Computed values

| crystal | space group | system | theory | result |
|---|---|---|---|---|
| Ti4Ag2Al9Fe | No. 8 | dopants far apart | HSE06 | average DOS within approximately ±0.4 eV of the Fermi level 0.331 states/eV per atom; spin polarization near the Fermi level 8.13 %; cell spin magnetic moment 3.477 μ_B; highest spin magnetic moment among all atomic sites 2.977 μ_B |
| RuCo2Ni2 | No. 12 | - | SevenNet-l3i5 (machine-learned potential) | incompressibility 235 GPa |
| Ag6Cu3Al5Sn | Fmm2 | - | r²SCAN+D3(BJ) | formation enthalpy 0.12 eV atom⁻¹ |
| HfGeO4 | I41/a | As substituting for Ge, 25% As | r2SCAN | cell spin magnetic moment 1 μ_B; highest spin magnetic moment among all atomic sites 0.187 μ_B |